Computed values

PBEsol gives Ca3SSe2 (space group #71) an E_f of -2.1 eV per atom.